Calculated properties

With transition-state theory on RPBE with PBEsol's prefactor, we obtain for Al adatom at a close-packed Rh(100) step (remark: the same calculation in r2SCAN+rVV10 missed its lab check on barriers) an on-terrace surface-diffusion hopping rate per path at 25 °C of 0.0016 s⁻¹, an on-terrace surface-diffusion hopping rate per path at 100 °C of 2.2 s⁻¹, an on-terrace surface-diffusion hopping rate per path at 250 °C of 8700 s⁻¹ and an on-terrace surface-diffusion hopping rate per path at 400 °C of 860000 s⁻¹. With transition-state theory on PBEsol with r2SCAN+rVV10's prefactor, we obtain for Ag/Au(111) (single adatom, B step, triangular microfacet) (remark: the same calculation in r2SCAN+rVV10 missed its lab check on barriers; only a scale, as the barrier is under 3 kT) an on-terrace surface-diffusion hopping rate per path at 100 °C of 9.7e+10 s⁻¹, an on-terrace surface-diffusion hopping rate per path at 250 °C of 2e+11 s⁻¹ and an on-terrace surface-diffusion hopping rate per path at 400 °C of 3.1e+11 s⁻¹.